Computed values

## CaTiO3 (space group R3m)
PBEsol results
remark: without LO-TO splitting
top zone-centre optical mode: 631 cm-1

## trigonal TaW₃S₇Se (space group P3m1, no. 156), -1.5% isotropic strain within the (0001) plane
GFN1-xTB (tight binding) results
DOS near EF (about ±0.4 eV): 0.247 states/eV per atom
E(ε) − E(0): 5.568 meV atom⁻¹
mean biaxial stress (tension positive): -3.578 GPa

## monoclinic Ga₃In₃As₂Sb₄ (space group Cm, no. 8)
HSEsol results
remark: doubtful: the step to a band edge, which was taken from another method's bands, may not hold here
theoretical electronic band gap: 0.00 eV

## tetragonal KLaNb₂O₆ (space group P4/mmm, no. 123)
MACE-MPA-0 (machine-learned potential) results
frequency of the lowest Γ-point optical mode (negative values denote imaginary frequencies): -51.55 cm-1

## orthorhombic HfMoSi (space group Pnma, no. 62), [100]–[010] shear strain: +3.38%
r2SCAN results
DOS near EF (about ±0.4 eV): 0.398 states/eV per atom

## orthorhombic In₂TeO (space group Ima2, no. 46)
MACE-MPA-0 (machine-learned potential) results
remark: doubtful: it relaxed to a cell whose proportions differ from the given one's by over 8%
frequency of the lowest Γ-point optical mode (negative values denote imaginary frequencies): -68.36 cm-1

## tetragonal PtNi₃Al₄ (space group P4/mmm, no. 123), [001]–[110] shear strain: +5.4%
LDA results
DOS near EF (about ±0.2 eV): 0.400 states/eV per atom

## calcite-type AlBO₃
r2SCAN results
ΔEf: -3.00 eV/atom